Within RPBE//rev-vdW-DF2, the reaction Pt(acac)* → Pt(CH3C(O)CHC(CH2)O)* + H* on Pt(111) (acac: acetylacetonate) (remark: this method puts whole depositions too far uphill) is found to have an energy of reaction with all species adsorbed separately of 0.76 eV.
The reaction Si-C + H2 → Si-H + H-C of one molecule with one Si-C bond in amorphous SiOCN with 11% H (modelled as Si40O40N18C10H14) (at one 1.98 Å bond picked for a low product, with the attacked Si bonded to 3 O and 1 C, and the leaving C to 2 H and 2 Si at angles of 101°, 102° and 140° to the bond) was studied in r2SCAN on r2SCAN+rVV10 geometries (remark: the same calculation in r2SCAN+rVV10 missed its lab check on reaction energies; the glass is a bond-switching model), where its reaction energy relative to the gas-phase molecule and the pristine glass (negative = exothermic) equals -2.05 eV.
Within rev-vdW-DF2//r2SCAN+rVV10, the etch step (*Si)2(*SiCl)Si• + HCl(g) → (*Si)2(*SiCl)SiCl + H(g) (the dangling bond taking Cl from HCl) on Si(100)-(2×1), with one Cl on each dimer atom (1.18 nm² cell) (remark: not checked against measurements) is found to have an E_rxn (non-interacting products minus non-interacting reactants) of 0.47 eV.
Within r2SCAN+rVV10, the reaction Hf(NEtMe)4 → Hf(NEtMe)3* + NEtMe* (Hf(NEtMe)4 = tetrakis(ethylmethylamido)hafnium) on ruthenium (0001) surface with an ordered (2×2) oxygen adlayer in hcp hollows at 1/4 monolayer coverage (1.01 nm² supercell) (remark: not checked against measurements) is found to have a reaction energy before product desorption, relative to the separated reactants, with the surface annealed of -3.16 eV.
The reaction O-H* + SiMe2(nBu)(NMe2) → O-SiMe2(nBu)* + HNMe2 (SiMe2(nBu)(NMe2) = butyl(dimethylamino)dimethylsilane) on amorphous SiO₂ surface bearing 4.1 OH groups per nm² (1.45 nm² supercell) was studied in rev-vdW-DF2//r2SCAN+rVV10 (remark: not checked against measurements; one patch of a glass that a learned potential made; the slab has a lower form), where its reaction energy to the fully separated products, referenced to the separated reactants equals -1.11 eV.
Within optB88-vdW//rev-vdW-DF2, loss of one H from SiH₃OC(CH₃)(CHC(CH₃)(O))* to form SiH₂OC(CH₃)(CHC(CH₃)(O))* and H* on mixed Ni/Si-terminated NiSi(111) (remark: not checked against measurements; a lower, chelated state may have been missed) is found to have an energy of reaction with all species adsorbed separately of -1.03 eV.
Within optB88-vdW//rev-vdW-DF2, the formation of CH₂OH* and H* from CH₃OH* on the Mo(110) slab with Cp preadsorbed at a surface density of 2.3 nm⁻² (surface cell area 1.75 nm²) (remark: not checked against measurements) is found to have an energy of reaction with all species adsorbed separately of -0.41 eV.
Within optB88-vdW//rev-vdW-DF2, hfac* + HCOOH* → Hhfac* + HCOO* on Ir(111) (Hhfac: hexafluoroacetylacetone (enol), hfac: hexafluoroacetylacetonate) (remark: not checked against measurements) is found to have an energy of reaction with all species adsorbed separately of -0.65 eV.
Within rev-vdW-DF2, the loss of one I ligand (Al(Me-amd)I2* → Al(Me-amd)I* + I*) on the Al/Co-terminated CoAl(110) slab (Me-amd: N,N'-dimethylacetamidinate) (remark: this method puts whole depositions too far uphill; an adsorbate has partly split; a bond is so stretched that an adsorbate may be little more than its pieces) is found to have an energy of reaction with all species adsorbed separately of -0.31 eV.
Within optB88-vdW//rev-vdW-DF2, the reaction CuO(Cp)* → Cu(Cp)* + O* on Cu(111) (remark: this method puts whole depositions too far uphill) is found to have an energy of reaction with all species adsorbed separately of 0.07 eV.
the reaction SiBr2I2* → SiBrI2* + Br* on Si-terminated TaSi2(10-12) was studied in RPBE//rev-vdW-DF2 (remark: not checked against measurements), where its energy of reaction with all species adsorbed separately equals -1.16 eV.
the TiBr₂(a) + H(a) → TiBr(a) + HBr(a) step on the Si termination of TiSi(210) (axis lengths b < c < a) was studied in optB88-vdW//rev-vdW-DF2 (remark: this method puts whole depositions too far uphill), where its energy of reaction with all species adsorbed separately equals 2.33 eV.
the reaction chain-C6* → CCCCC* + C* on Si-terminated IrSi(011) (axes b < a < c) (chain-C6: a chain of bare carbon atoms) was studied in RPBE//rev-vdW-DF2 (remark: not checked against measurements), where its energy of reaction with all species adsorbed separately equals 1.41 eV.
the transfer of one C atom from CNH* to the Si/Ti-terminated C54-TiSi₂(131) surface (axes a < b < c) to give NH* and C* was studied in RPBE//rev-vdW-DF2 (remark: not checked against measurements; the surface itself rearranges), where its energy of reaction with all species adsorbed separately equals -0.66 eV.
Within RPBE//r2SCAN+rVV10, the reaction SiPh(OMe)3 → C9H13O3Si* + H* (by C-H scission; SiPh(OMe)3 = trimethoxy(phenyl)silane) on clean (110) facet of W (1.13 nm² supercell) (remark: not checked against measurements) is found to have a reaction energy with the products still adsorbed, referenced to the separated reactants of -1.25 eV.
The etch step *AgF + *F → AgF2(g) (the Ag is an adatom, and takes F from the terrace) on Ag(111) with 3.5 F per nm² on its terrace (1.15 nm² cell) was studied in r2SCAN+rVV10 (remark: not checked against measurements; the open-shell product is less sure), where its E_rxn to the isolated products equals 3.63 eV, its energy change on desorption of the gaseous product equals 3.74 eV and its energy to desorb the gaseous product from its lowest-energy adsorbed form found equals 3.90 eV.
Within optB88-vdW//rev-vdW-DF2, the dissociation of adsorbed Al(CH₃CH(CH₂)CH₃)2F into adsorbed Al(CH₃CH(CH₂)CH₃)F and CH₃CH(CH₂)CH₃ on Al/Rh-terminated RhAl(110) (remark: this method puts whole depositions too far uphill) is found to have an energy of reaction with all species adsorbed separately of 0.03 eV.
Within rev-vdW-DF2//r2SCAN+rVV10, the reaction O-H* + Hf(NMe2)4 → O-Hf(NMe2)3* + HNMe2 (Hf(NMe2)4 = tetrakis(dimethylamido)hafnium) at a full inhibitor layer of aniline (bound by aniline + OH* → C6H6N* + H2O; 3.8 per nm²), less one molecule per cell, on model Ru native oxide: disordered RuO₂ overlayer on Ru(0001), 3.8 OH per nm² (1.57 nm² supercell) (remark: not checked against measurements; its electronic state is in doubt; one patch of a glass that a learned potential made) is found to have a reaction energy with the products still adsorbed, referenced to the separated reactants of -1.09 eV and a reaction energy to the fully separated products, referenced to the separated reactants of -0.84 eV.
the cleavage of chain-like *C6 into 2 *CCC on the Si-terminated (111) facet of NiSi₂ (chain-C6: a chain of bare carbon atoms) was studied in r2SCAN+rVV10//rev-vdW-DF2 (remark: not checked against measurements; the surface itself rearranges), where its energy of reaction with all species adsorbed separately equals 1.22 eV.
Within rev-vdW-DF2//r2SCAN+rVV10, the etch step *AlCl2 + *Cl → AlCl3(g) (the Al is an adatom, and takes Cl from the terrace) on NiAl(110) with 1.1 Cl per nm² on its terrace (0.92 nm² surface cell) (remark: not checked against measurements) is found to have an E_rxn to the isolated products of 1.44 eV, a ΔE to the adsorbed final state, prior to desorption of 0.04 eV, an energy change on desorption of the gaseous product of 1.41 eV, a reaction energy with the product kept adsorbed in its lowest-energy geometry found of -0.22 eV and an energy to desorb the gaseous product from its lowest-energy adsorbed form found of 1.67 eV.
Within rev-vdW-DF2, dissociation of adsorbed SiFI into adsorbed SiI and an adsorbed F atom on Ni-terminated δ-Ni₂Si(100) (axes b < a < c) (remark: not checked against measurements; an adsorbate has partly split; a bond is so stretched that an adsorbate may be little more than its pieces) is found to have an energy of reaction with all species adsorbed separately of 0.79 eV.
Within ωB97M-V//r2SCAN+rVV10, the reaction NH2(g) + H* → NH3(g) (abstraction by a radical) at a surface N adatom on AlN(0001) 2×2 (N adatoms, H-covered) (1.00 nm² surface cell) (remark: not checked against measurements) is found to have a reaction energy with both reactants and products at infinite separation of 0.35 eV.
Within r2SCAN+rVV10//rev-vdW-DF2, SiClN(C(CH₃)(NCH(CH₃)₂))(CH(CH₃)₂)* → iPr-amd* + SiCl* on the Si-terminated CoSi₂(111) surface (iPr-amd: N,N'-diisopropylacetamidinate) (remark: not checked against measurements) is found to have an energy of reaction with all species adsorbed separately of -0.26 eV.
Within RPBE//rev-vdW-DF2, the reaction SiH2OH* → SiHOH* + H* on Si-terminated tetragonal WSi2(112) (remark: not checked against measurements) is found to have an energy of reaction with all species adsorbed separately of -0.41 eV.
The etch step *Zn + *OH + HBr(g) → *Zn-Br + H2O(g) (HBr turning OH into H2O, with its Br going to Zn) on a-InGaZnO₄ surface, OH coverage 6.9 nm⁻² (1.16 nm² surface cell) was studied in rev-vdW-DF2//r2SCAN+rVV10 (remark: not checked against measurements; one patch of a glass that a learned potential made; the surface is metastable, as it has a lower form), where its energy of the separated products relative to the separated reactants equals -0.91 eV, its energy of the adsorbed products relative to the separated reactants, before desorption equals -0.97 eV and its energy change on desorption of the gaseous product equals 0.07 eV.
Within r2SCAN on r2SCAN+rVV10 geometries, the reaction Hf-O + CH3OH → Hf-OCH3 + H-O of one molecule with one Hf-O bond in non-crystalline HfO₂ (single 1.92 Å bond picked for low TS energy, attacked Hf 7-fold coordinated by O, leaving O 2-fold coordinated by Hf, bond angle at that O 113°) (remark: the same calculation in r2SCAN+rVV10 missed its lab check on reaction energies; a learned potential made the glass; other bonds change too; the search is unsure in glasses with a metal; the molecule falls apart with no barrier; the attacked bond doesn't fully break) is found to have a reaction energy relative to the gas-phase molecule and the pristine glass (negative = exothermic) of 0.20 eV.
Ta(NH₂)Cl₄* → Ta(NH₂)Cl₃* + Cl* on the N-terminated ε-TaN(101̄1) surface was studied in RPBE//rev-vdW-DF2 (remark: this method puts whole depositions too far uphill; a bond is so stretched that an adsorbate may be little more than its pieces), where its energy of reaction with all species adsorbed separately equals -1.43 eV.
SiF₃* → SiF₂* + F* on the Si-terminated (101̄1) surface of hexagonal MoSi₂ was studied in RPBE//rev-vdW-DF2 (remark: not checked against measurements), where its energy of reaction with all species adsorbed separately equals -0.05 eV.
The reaction Ti-O + H2 → Ti-H + H-O of one molecule with one Ti-O bond in amorphous TiO2 (at one 1.82 Å bond picked for a low product, with the attacked Ti bonded to 5 O, and the leaving O to 2 Ti at an angle of 146° to the bond) was studied in r2SCAN on r2SCAN+rVV10 geometries (remark: the same calculation in r2SCAN+rVV10 missed its lab check on reaction energies; a learned potential made the glass; other bonds change too; the search is unsure in glasses with a metal; reducing the cations instead may be far more favourable; the attacked bond doesn't fully break), where its reaction energy relative to the gas-phase molecule and the pristine glass (negative = exothermic) equals 0.60 eV.
the reaction CH2C(O)CHC(CH2)O* → CH2C(O)CHC(CH)O* + H* on Rh(111) precovered with 3.0 I per nm² (1.01 nm² cell) was studied in r2SCAN+rVV10//rev-vdW-DF2 (remark: not checked against measurements; the slab's lower magnetic state isn't used), where its energy of reaction with all species adsorbed separately equals 0.50 eV.
The reaction O-H* + HfCl4 → O-HfCl3* + HCl at a full inhibitor layer of butanal (bound by butanal + H* → C4H9O*; 3.0 per nm²) on hydroxylated monoclinic ZrO₂(1̄11) facet bearing 4.5 bridging OH groups per square nanometer (1.33 nm² supercell) was studied in rev-vdW-DF2//r2SCAN+rVV10 (remark: not checked against measurements; other bonds change too), where its reaction energy to the fully separated products, referenced to the separated reactants equals -1.75 eV.
Within optB88-vdW//r2SCAN+rVV10, the reaction O-[C6H11]* + MoCl5 → O-MoCl4* + [C6H11]Cl at a full inhibitor layer of 3-hexyne (bound by hexyne + H* → C6H11*; 2.7 per nm²), less one molecule per cell, on amorphous MoO₃ with 4.1 OH/nm² (model of the native oxide on Mo) (1.46 nm² supercell) (remark: not checked against measurements; one patch of a glass that a learned potential made) is found to have a reaction energy to the fully separated products, referenced to the separated reactants of 0.36 eV.